Calculated properties

- Li4Ca2MgSi2N6 (space group C2/m), Mg vacancy, in the growth that favours it most: r²SCAN with HSE06 band edges E_form at the VBM (q = +2) 3.90 eV
- BaCuAuSn2 (space group I-4m2, tetragonal), Mössbauer signal from 197Au nuclei: r²SCAN nuclear quadrupole splitting of Au -0.25 mm/s, gold electric field gradient (Vzz) -2.37 ×10²¹ V/m², quadrupole asymmetry parameter for gold 0.00